Computed values

Crystal	Symmetry	Case	Method	Remark	Result
La4Ag2PbGa	R-3m	-	AM05	-	N(E) within ~0.2 eV of E<sub>F</sub> 0.992 states/eV per atom
ZrNbGa	I4/mmm, No. 139	-	r2SCAN meta-GGA	-	N(E) within ~0.2 eV of E<sub>F</sub> 0.802 states/eV per atom
PdAu<sub>6</sub>Sn	I4/mmm, No. 139	on the lattice of PdAu6Ga	r2SCAN+D3(BJ)-ATM	-	N(E) within ~0.2 eV of E<sub>F</sub> 0.230 states/eV per atom
BaSrGe4	P2/m	on the lattice of BaSrSi4	DFT-LDA	-	N(E) within ~0.2 eV of E<sub>F</sub> 0.093 states/eV per atom
Ga<sub>3</sub>Sn<sub>5</sub>	Pmmm, No. 47	-	r2SCAN meta-GGA	doubtful	N(E) within ~0.2 eV of E<sub>F</sub> 0.424 states/eV per atom
ZrMn<sub>4</sub>In	F-43m, No. 216	spins parallel	TASK	-	N(E) within ~0.2 eV of E<sub>F</sub> 0.789 states/eV per atom; degree of spin polarisation around E<sub>F</sub> -35.66 %; largest on-site spin moment 3.388 μ_B
Nb<sub>3</sub>CrN<sub>3</sub>	Immm, No. 71	-	r2SCAN meta-GGA	-	N(E) within ~0.2 eV of E<sub>F</sub> 0.437 states/eV per atom; degree of spin polarisation around E<sub>F</sub> 20.84 %; largest on-site spin moment 2.019 μ_B
BaIr<sub>2</sub>Ga<sub>5</sub>	Immm, No. 71	+3% shear strain between [001] and [100]	r2SCAN meta-GGA	-	N(E) within ~0.2 eV of E<sub>F</sub> 0.395 states/eV per atom; elastic strain energy 1.497 meV/atom; shear component of the stress tensor 0.787 GPa
Ni<sub>7</sub>Co	R-3m, No. 166	on the lattice of Mn7Co	HISS	doubtful: the cell isn't fully relaxed	N(E) within ~0.2 eV of E<sub>F</sub> 0.486 states/eV per atom; degree of spin polarisation around E<sub>F</sub> -40.66 %; largest on-site spin moment 2.045 μ_B
CdGeTe<sub>2</sub>	P4/mmm, No. 123	-	DFT (PBEsol)	-	N(E) within ~0.2 eV of E<sub>F</sub> 0.315 states/eV per atom; average electron speed at the Fermi level 4.229 10⁵ m/s
Sc<sub>4</sub>ZrN<sub>5</sub>	I4/m, No. 87	-	r2SCAN+SOC	-	N(E) within ~0.2 eV of E<sub>F</sub> 0.142 states/eV per atom
Y<sub>3</sub>CoZn<sub>2</sub>	P4/mmm, No. 123	-	MS-B86bl	doubtful	N(E) within ~0.2 eV of E<sub>F</sub> 0.698 states/eV per atom